DFT results

## cubic BaPdIn in P2<sub>1</sub>3, (110) surface plane, 10.1 Å film
DFT-HSE06 results
electronic DOS in a window of about ±0.2 eV centered on the Fermi energy: 0.536 states/eV per atom

## tetragonal Ni<sub>3</sub>Ga<sub>2</sub>Al in P4/mmm, (110) surface plane, 6.1 Å film
DFT-PBEsol results
γ<sub>surf</sub>: 1.5 J/m2

## trigonal Sr<sub>3</sub>Zr<sub>2</sub>PbO<sub>9</sub> in P-3m1
DD-r2SCANH results
calculated band-gap energy: 5.8 eV

## tetragonal GdNbO<sub>4</sub> in I4<sub>1</sub>/a, (001) surface plane, 11.0 Å film
HSEsol results
net magnetization: 1.2 μ_B/atom

## tetragonal ScNbO<sub>4</sub> in I4<sub>1</sub>/a
SevenNet-0 (machine-learned potential) results
formation energy per atom: -3.0 eV/atom

## tetragonal YGa<sub>2</sub>Sb in P4/mmm, substitutional As impurity at the Sb site, 1 in 8
DFT-r2SCAN results
substitution energy: -0.2 eV

## tetragonal ZrTiCu in P4/nmm, (100) surface plane, 7.6 Å film
TM results
electronic DOS in a window of about ±0.2 eV centered on the Fermi energy: 1.169 states/eV per atom

## cubic TaCo<sub>2</sub> in Fd-3m, substitutional In impurity at the Co site, 1 in 16
DFT-HSE06 results
remark: doubtful
substitution energy: 0.1 eV

## B5N4P in I-4, (100) surface, 12.1 Å film
DFT-HSE06 results
ionisation energy: 5.6 eV

## Cr2Co2NiPt3 in Fmmm
DFT-r2SCAN results
remark: doubtful: the cell isn't fully relaxed
formation energy per atom: -0.1 eV/atom

## orthorhombic Ag<sub>2</sub>CdSnS<sub>2</sub>Se<sub>2</sub> in Fmm2
DFT (LDA) results
bulk modulus K: 62 GPa

## tetragonal PtAg<sub>8</sub> in I4/mmm, substitutional Li impurity at the Ag site (next to 10 Ag and 2 Pt), 1 in 24
DFT-r2SCAN results
electronic DOS in a window of about ±0.4 eV centered on the Fermi energy: 0.221 states/eV per atom